Computed values

amorphous Ta2O5 with 4.7 OH per nm², full inhibitor layer of trimethoxy(propyl)silane (bound by Si(nPr)(OMe)3 + H* → SiC5H13O2* + CH4O), 1.27 nm² cell, 1.6 molecules per nm² by rev-vdW-DF2//r²SCAN+rVV10 (remark: r2SCAN+rVV10 missed its lab check on layers' densities and losses; one patch of a glass that a learned potential made; the slab has a lower form) -> mean reaction energy, ΔE_rxn, per molecule -1.04 eV, reaction energy of re-inserting the least stable molecule into the layer -0.92 eV
adsorbate-free CoSi2(111) slab with a Si–Co–Si surface trilayer, etch step HF(g) → F (on 1 Si) + H (on 1 Co and 1 Si) (HF breaking its H-F bond), 1.10 nm² slab cell by rev-vdW-DF2//r²SCAN+rVV10 (remark: not checked against measurements) -> energy barrier from the adsorbed state 0.34 eV, energy of the transition state relative to the isolated reactants 0.12 eV, reverse activation energy 1.68 eV
zinc-blende Si0.5Ge0.5, interstitial P (P_i), ordered alloy, lowest-energy configuration along the migration path by DD-r²SCAN (remark: a rival form or path lies close; not checked against measurements) -> relaxation volume (charge state +1, electron reservoir at the VBM) 22.8 Å³, V_rel (q = +1, EF = CBM) 20.2 Å³
Si, interstitial Sc (Sc_i), charge +1, spin 1, about C3v symmetry, nucleus: Si with 4 Si at 2.32 to 2.35 Å, 4.83 Å from the atom with the most spin, mean of 3 alike by HSE06 (remark: the ground state is unsure; the isotropic part lacks core polarization) -> weakest principal silicon-29 hyperfine coupling -8.60 MHz, ²⁹Si hyperfine parameter A2 (principal values ordered by magnitude) -9.19 MHz, ²⁹Si HF tensor principal value Aii (largest in magnitude) -9.39 MHz